## Fe3CoPt3Ni5 [Pmmm, No. 47]
EAM (force field) results
bulk modulus B_0: 177 GPa